DFT results

Within HSE06, with r²SCAN's spin-orbit correction, Ag$_2$AsS$_2$ in Pc is found to have a theoretical photodiode E$_g$ of 1.32 eV. The (110) surface of Zr$_6$MnZn$_5$ in Immm (spin polarization neglected) was studied in r2SCAN, where its γ$_{surf}$ equals 1.83 J m-2. Within r²SCAN+rVV10, Cu2TeS in P-4m2 (remark: without scattering by electrons; metallic, and in good metals electrons carry most of the heat; the lattice part leaves out scattering by electrons, so may be too high) is found to have a Wiedemann–Franz estimate of the electron thermal conductivity in r2SCAN at 300 K of 34.00 W/m·K, a lattice thermal conductivity along the a axis at 300 K from the Boltzmann transport equation with r2SCAN of 5.11 W/m·K, a κ$_L$ along b at 300 K (r2SCAN, phonon BTE) of 5.11 W/m·K, a c-axis lattice thermal conductivity at 300 K from the Boltzmann transport equation with r2SCAN of 5.55 W/m·K, an average lattice thermal conductivity κ$_L$ at 300 K without isotope scattering (Boltzmann transport equation, r2SCAN) of 5.34 W/m·K and a r2SCAN-BTE phonon thermal conductivity at 300 K, maximised over all directions of 5.55 W/m·K. SrHg$_2$Se$_2$S in Cmc2$_1$ was studied in DD-r²SCANH with spin-orbit coupling, where its DD-r2SCANH minimum direct gap minus fundamental gap equals 0.00 eV. Within r2SCAN, CsCu5Se3 in Pmma is found to have a ρ$_{calc}$ of 6.16 g/cm³, an E$_{hull}$ (compound itself excluded from the hull) of 10 meV/atom and a cohesive energy of 3.50 eV atom⁻¹. FeAl$_4$Si in I4/mcm was studied in r2SCAN, where its net spin moment equals 0.00 Bohr magnetons per atom. LaRhI in P$\bar{3}$m1 was studied in r2SCAN, where its formation energy per atom equals -1.24 eV atom⁻¹. Within harmonic phonons (r²SCAN+U, with PBEsol+U's Born charges), Mn$_3$Al$_2$Ge$_3$O$_{12}$ garnet is found to have a lowest optical phonon frequency at Γ from r2SCAN+U (negative if imaginary) of 95 cm⁻¹, an average phonon frequency (r2SCAN+U) of 398 cm⁻¹, a vibrational zero-point energy at the r2SCAN+U level of 74.1 meV/atom, a highest r2SCAN+U phonon frequency of 873 cm⁻¹, a one-dimensional root-mean-square displacement of oxygen at 0 K from r2SCAN+U of 0.0543 Å and an average force constant of oxygen (r²SCAN+U) of 263 N/m. The (111) surface of LaPtSi2 in Cmcm was studied in r2SCAN, where its γ$_{surf}$ equals 1.31 J m-2. Within an independent-particle absorption spectrum (r²SCAN, shifted to HSE06's gap), Ba$_2$SrTeO$_6$ in R$\bar{3}$ (gap: HSE06, wavelength: 180, thickness: 500) is found to have a theoretical energy of the absorption threshold above the fundamental gap of 0.62 eV, a n(180 nm) of 2.49 and a birefringence value (Δn) at λ = 180 nm of 0.081. Mg2Ni4C in I41/amd was studied in Meep, on r²SCAN, where its wire-grid polarisation extinction ratio for 365 nm light equals 22.7 dB and its wire-grid polarizer transmittance at 365 nm equals 65 %. Within r2SCAN, the (100) surface of LaInO in P4/nmm is found to have a γ$_{surf}$ of 0.66 J m-2. Within r2SCAN, the (041) surface of Hf$_6$Zr$_3$N in Cmc2$_1$ is found to have a γ$_{surf}$ of 2.05 J m-2. Within r2SCAN, the (100) surface of Ca2Pd2Bi in P4/mbm is found to have a WF of 2.87 eV. Within r²SCAN+U, Rb$_4$Ni$_3$F$_{10}$ in I4/mmm is found to have an atomic volume of 14.7 Å^3/atom. Within Meep, on r²SCAN, LuHgIn in P6$_3$mc is found to have a wire-grid polarisation extinction ratio for 365 nm light of 35.5 dB and a wire-grid polarizer transmittance at 365 nm of 67 %. monoclinic AlNbO$_4$ in C2/m was studied in r2SCAN, where its formation energy per atom equals -3.10 eV atom⁻¹. Within r2SCAN, the (010) surface of Ba$_7$In$_3$O$_2$ in Cmmm is found to have a WF of 2.51 eV. Within TASK, ZnGa$_2$GeN$_4$ in I$\bar{4}$2m is found to have a theoretical direct–fundamental bandgap difference (TASK) of 0.00 eV. Within r2SCAN, Sr$_4$Cu$_2$O$_7$ in P2$_1$/c is found to have a formation energy per atom of -2.20 eV atom⁻¹. Sc$_3$Al$_5$O$_{12}$ in Ia$\bar{3}$d was studied in r2SCAN, where its ρ$_{calc}$ equals 3.86 g/cm³, its E$_{hull}$ (compound itself excluded from the hull) equals 27 meV/atom and its cohesive energy equals 6.69 eV atom⁻¹. Within r²SCAN+rVV10, Sc$_3$SbTe$_3$ in P2$_1$/m is found to have an atomic volume of 28.6 Å^3/atom. beta-GaO(OH) in Pmn21 was studied in strained cells' stresses (r²SCAN), where its longitudinal modulus M passed to AMSET equals 288 GPa. The (111) surface of Hf$_5$VSi$_4$ in P4/m was studied in r2SCAN, where its WF equals 4.26 eV.